1. amorphous phase of In-Ga-Zn-O with 3:1:1 cation stoichiometry, O atom (bonded to 3 In at 2.02 to 2.11 Å), sample 7, generated by quenching, no defect introduced: r2SCAN meta-GGA (remark: such values missed their lab check; a learned potential made the glass) C_Q(¹⁷O) 5.02 MHz, quadrupolar asymmetry 0.76
2. amorphous phase of In-Ga-Zn-O with 2:1:2 cation stoichiometry, O atom (bonded to 1 In, 1 Ga and 2 Zn at 1.85 to 2.23 Å), sample 6, generated by quenching, no defect introduced: HSE06 on r²SCAN geometries (remark: such values missed their lab check; a learned potential made the glass) C_Q(¹⁷O) -2.89 MHz
3. amorphous phase of In-Ga-Zn-O with 3:2:1 cation stoichiometry, O atom (bonded to 4 In at 2.13 to 2.30 Å), sample 3, generated by quenching, no defect introduced: r2SCAN meta-GGA (remark: such values missed their lab check; a learned potential made the glass) C_Q(¹⁷O) -1.55 MHz, quadrupolar asymmetry 0.87
4. amorphous In-Ga-Zn oxide (In:Ga:Zn = 1:2:1), O atom (bonded to 1 Ga and 3 Zn at 1.88 to 2.11 Å), defect-free, quenched sample 6: r2SCAN meta-GGA (remark: such values missed their lab check; a learned potential made the glass) C_Q(¹⁷O) 4.91 MHz, quadrupolar asymmetry 0.66
5. amorphous In-Ga oxide (In:Ga = 1:1), O atom (bonded to 2 In and 1 Ga; 3.57 Å from the defect) at an O vacancy (charge +2; the missing O was bonded to 3 In and 1 Ga; nearest metals In at 2.0 Å, In at 2.1 Å, Ga at 2.3 Å, In at 2.5 Å and Ga at 3.3 Å): LAK on r²SCAN geometries (remark: such values missed their lab check; a learned potential made the glass; the sign means little, as η is near 1) C_Q(¹⁷O) -3.75 MHz
6. gallium zinc oxide (amorphous, 1 Ga per 1 Zn), O atom (bonded to 2 Ga and 2 Zn; 2.99 Å from the defect) at an O vacancy holding one H (charge -1; as H on metal; the missing O was bonded to 2 Ga and 1 Zn; nearest metals Ga at 1.9 Å, Zn at 2.1 Å, Ga at 2.6 Å, Zn at 3.0 Å and Zn at 3.1 Å): r2SCAN meta-GGA (remark: such values missed their lab check; a learned potential made the glass; metals trap two of the electrons; the sign means little, as η is near 1) C_Q(¹⁷O) 2.39 MHz, quadrupolar asymmetry 0.96
7. gallium zinc oxide (amorphous, 2 Ga per 1 Zn), O atom (bonded to 2 Ga and 1 Zn at 1.82 to 2.05 Å) (the higher in coupling of 2 such), sample 4, generated by quenching, no defect introduced: HSE06 on r²SCAN geometries (remark: such values missed their lab check; a learned potential made the glass; the sign means little, as η is near 1) C_Q(¹⁷O) 5.22 MHz
8. gallium zinc oxide (amorphous, 1 Ga per 5 Zn), O atom (bonded to 4 Zn; 3.28 Å from the defect) at interstitial H (charge -1; as H on metal; nearest metals Zn at 1.7 Å, Ga at 1.8 Å, Zn at 2.2 Å, Zn at 3.0 Å and Zn at 3.1 Å): HSE06 on r²SCAN geometries (remark: such values missed their lab check; a learned potential made the glass; usually not the lowest form at this charge; the sign means little, as η is near 1) C_Q(¹⁷O) 2.11 MHz
9. amorphous phase of In-Ga-Zn-O with 5:1:6 cation stoichiometry, O atom (bonded to 1 In, 1 Ga and 2 Zn at 1.88 to 2.29 Å), sample 6, generated by quenching, no defect introduced: HSE06 on r²SCAN geometries (remark: such values missed their lab check; a learned potential made the glass; the sign means little, as η is near 1) C_Q(¹⁷O) -2.19 MHz
10. indium zinc oxide (amorphous, 1 In per 3 Zn), O atom (bonded to 4 Zn at 1.91 to 1.99 Å), sample 7, generated by quenching, no defect introduced: HSE06 on r²SCAN geometries (remark: such values missed their lab check; a learned potential made the glass) C_Q(¹⁷O) 3.10 MHz
11. amorphous phase of In-Ga-Zn-O with 2:3:1 cation stoichiometry, O atom (bonded to 3 In and 1 Ga at 1.97 to 2.49 Å), sample 7, generated by quenching, no defect introduced: HSE06 on r²SCAN geometries (remark: such values missed their lab check; a learned potential made the glass) C_Q(¹⁷O) -2.05 MHz
12. amorphous In-Ga-Zn oxide (In:Ga:Zn = 2:1:3), O atom (bonded to 2 In and 2 Zn at 2.04 to 2.20 Å), defect-free, quenched sample 5: HSE06 on r²SCAN geometries (remark: such values missed their lab check; a learned potential made the glass) C_Q(¹⁷O) -2.96 MHz
13. amorphous In-Zn oxide (In:Zn = 5:1), O atom (bonded to 3 In at 2.04 to 2.28 Å), defect-free, quenched sample 6: r2SCAN meta-GGA (remark: such values missed their lab check; a learned potential made the glass) C_Q(¹⁷O) 4.94 MHz, quadrupolar asymmetry 0.43
14. indium zinc oxide (amorphous, 1 In per 1 Zn), O atom (bonded to 1 In and 3 Zn at 1.86 to 2.09 Å), sample 6, generated by quenching, no defect introduced: r2SCAN meta-GGA (remark: such values missed their lab check; a learned potential made the glass) C_Q(¹⁷O) 1.36 MHz, quadrupolar asymmetry 0.51
15. indium gallium oxide (amorphous, 1 In per 5 Ga), O atom (bonded to 1 In and 2 Ga; 3.16 Å from the defect) at an O vacancy holding one H (charge -1; as H on metal; the missing O was bonded to 1 In and 2 Ga; nearest metals Ga at 1.4 Å, Ga at 1.6 Å, In at 2.4 Å, Ga at 2.9 Å and Ga at 3.4 Å): LAK on r²SCAN geometries (remark: such values missed their lab check; a learned potential made the glass; metals trap two of the electrons, and in HSE06 such forms are almost never as stable as charge +1) C_Q(¹⁷O) 5.23 MHz
16. amorphous phase of In-Ga-Zn-O with 1:1:2 cation stoichiometry, O atom (bonded to 2 Ga and 2 Zn; 3.60 Å from the defect) at an O vacancy holding one H (charge +1; as H on metal; the missing O was bonded to 1 In and 2 Zn; nearest metals Zn at 1.9 Å, Zn at 1.9 Å, In at 2.8 Å, Ga at 3.2 Å and Ga at 3.4 Å): r2SCAN meta-GGA (remark: such values missed their lab check; a learned potential made the glass) C_Q(¹⁷O) -1.35 MHz, quadrupolar asymmetry 0.57
17. amorphous phase of In-Ga-Zn-O with 1:4:1 cation stoichiometry, O atom (bonded to 1 In and 2 Ga; 3.78 Å from the defect) at an O vacancy (charge +2; the missing O was bonded to 3 Ga; nearest metals Ga at 2.4 Å, Ga at 2.8 Å, Ga at 2.9 Å, Ga at 3.2 Å and Ga at 3.3 Å): HSE06 on r²SCAN geometries (remark: such values missed their lab check; a learned potential made the glass; includes a lasting rearrangement of the glass) C_Q(¹⁷O) 4.46 MHz
18. amorphous phase of In-Ga-Zn-O with 10:1:1 cation stoichiometry, O atom (bonded to 3 In and 1 Zn; 3.02 Å from the defect) at an O vacancy holding one H (charge +1; as H on metal; the missing O was bonded to 3 In and 1 Zn; nearest metals In at 2.2 Å, In at 2.3 Å, Zn at 2.7 Å, In at 2.7 Å and Zn at 3.6 Å): HSE06 on r²SCAN geometries (remark: such values missed their lab check; a learned potential made the glass) C_Q(¹⁷O) -3.09 MHz
19. amorphous phase of In-Ga-Zn-O with 1:3:6 cation stoichiometry, O atom (bonded to 1 In and 2 Ga; 3.85 Å from the defect) at an O vacancy (charge +2; the missing O was bonded to 1 Ga and 3 Zn; nearest metals Zn at 2.2 Å, Ga at 2.3 Å, Zn at 2.5 Å, Zn at 2.6 Å and Ga at 3.1 Å): LAK on r²SCAN geometries (remark: such values missed their lab check; a learned potential made the glass; includes a lasting rearrangement of the glass) C_Q(¹⁷O) 4.46 MHz
20. indium zinc oxide (amorphous, 2 In per 1 Zn), O atom (bonded to 4 In; 3.79 Å from the defect) at interstitial H (charge -1; as H on metal; nearest metals In at 1.8 Å, In at 2.1 Å, In at 2.4 Å, Zn at 3.0 Å and Zn at 3.1 Å): HSE06 on r²SCAN geometries (remark: such values missed their lab check; a learned potential made the glass; usually not the lowest form at this charge) C_Q(¹⁷O) 1.95 MHz
21. indium gallium oxide (amorphous, 3 In per 1 Ga), O atom (bonded to 4 In; 3.75 Å from the defect) at interstitial H (charge +1; as a hydroxyl; nearest metals In at 2.4 Å, In at 2.6 Å, Ga at 2.8 Å, In at 2.8 Å and In at 3.0 Å): r2SCAN meta-GGA (remark: such values missed their lab check; a learned potential made the glass; includes a lasting rearrangement of the glass) C_Q(¹⁷O) -1.37 MHz, quadrupolar asymmetry 0.56
22. amorphous In2O3, O atom (bonded to 4 In; 3.26 Å from the defect) at interstitial H (charge +1; as a hydroxyl; nearest metals In at 2.6 Å, In at 2.6 Å, In at 2.6 Å, In at 2.7 Å and In at 2.8 Å): LAK on r²SCAN geometries (remark: such values missed their lab check; a learned potential made the glass) C_Q(¹⁷O) 2.11 MHz
23. amorphous In-Ga oxide (In:Ga = 1:2), O atom (of a hydroxyl; neighbours Ga at 1.94 Å (which has 4 O), Ga at 2.04 Å (6 O), In at 2.46 Å (3 O); H at 0.982 Å; 0.98 Å from the defect) at interstitial H (charge -1; as a hydroxyl; nearest metals Ga at 2.5 Å, Ga at 2.6 Å, In at 2.9 Å, In at 3.1 Å and Ga at 3.3 Å): HSE06 on r²SCAN geometries (remark: such values missed their lab check; a learned potential made the glass; it may ionize in a larger cell; metals trap two of the electrons, and in HSE06 such forms are almost never as stable as charge +1; the sign means little, as η is near 1) C_Q(¹⁷O) -5.27 MHz, quadrupolar asymmetry 0.95
24. amorphous phase of In-Ga-Zn-O with 2:1:1 cation stoichiometry, O atom (bonded to 2 Ga and 1 Zn; 2.83 Å from the defect) at interstitial H (charge +1; as a hydroxyl; nearest metals Zn at 2.5 Å, In at 2.5 Å, Ga at 2.7 Å, In at 2.7 Å and In at 2.9 Å): LAK on r²SCAN geometries (remark: such values missed their lab check; a learned potential made the glass; includes a lasting rearrangement of the glass) C_Q(¹⁷O) -4.91 MHz
25. indium zinc oxide (amorphous, 1 In per 2 Zn), O atom (bonded to 2 In and 2 Zn; to 1 In and 2 Zn without the defect; 2.81 Å from the defect) at an O vacancy (charge +2; the missing O was bonded to 1 In and 3 Zn; nearest metals Zn at 2.3 Å, In at 2.4 Å, Zn at 2.8 Å, Zn at 2.9 Å and Zn at 3.0 Å): HSE06 on r²SCAN geometries (remark: such values missed their lab check; a learned potential made the glass) C_Q(¹⁷O) -1.76 MHz
26. am-Ga2O3, O atom (bonded to 3 Ga at 1.86 to 1.94 Å) (the higher in coupling of 2 such), sample 6, generated by quenching, no defect introduced: HSE06 on r²SCAN geometries (remark: such values missed their lab check; a learned potential made the glass) C_Q(¹⁷O) 6.22 MHz
27. amorphous phase of In-Ga-Zn-O with 1:3:2 cation stoichiometry, O atom (bonded to 1 In and 2 Zn; to 1 In and 3 Zn without the defect; 3.45 Å from the defect) at an O vacancy with one H 3.9 Å away (charge -1; as H on metal; the missing O was bonded to 2 Ga and 1 Zn; the metals nearest to the vacant site are Zn at 1.2 Å, Ga at 1.8 Å, Ga at 2.2 Å, Zn at 3.1 Å and Zn at 3.6 Å): r2SCAN meta-GGA (remark: such values missed their lab check; a learned potential made the glass; metals trap two of the electrons, and in HSE06 such forms are almost never as stable as charge +1; includes a lasting rearrangement of the glass) C_Q(¹⁷O) -5.76 MHz, quadrupolar asymmetry 0.81
28. amorphous Ga-Zn oxide (Ga:Zn = 5:1), O atom (bonded to 2 Ga and 1 Zn; 2.84 Å from the defect) at an O vacancy (charge +2; the missing O was bonded to 2 Ga and 1 Zn; nearest metals Zn at 2.2 Å, Ga at 2.4 Å, Ga at 2.9 Å, Zn at 3.3 Å and Ga at 3.3 Å): LAK on r²SCAN geometries (remark: such values missed their lab check; a learned potential made the glass; includes a lasting rearrangement of the glass) C_Q(¹⁷O) 5.90 MHz
29. gallium zinc oxide (amorphous, 1 Ga per 2 Zn), O atom (bonded to 4 Zn; 2.61 Å from the defect) at an O vacancy holding two H (charge +2; as one H on metal and a hydroxyl; the missing O was bonded to 4 Zn; nearest metals Zn at 1.8 Å, Zn at 1.9 Å, Zn at 2.1 Å, Zn at 2.4 Å and Zn at 3.4 Å): HSE06 on r²SCAN geometries (remark: such values missed their lab check; a learned potential made the glass) C_Q(¹⁷O) -3.13 MHz